{"compound": "tetragonal SrAg₂S₂", "space_group": "I4₁/amd", "method": "HSE06", "computed smallest direct gap [eV]": 3.104}
{"compound": "trigonal NbZr₅C₆", "space_group": "P3̄m1", "system": "same cell size and shape as NbTi₅C₆", "method": "r2SCAN", "remark": "without LO-TO splitting", "highest optical phonon frequency at Γ [1/cm]": 843}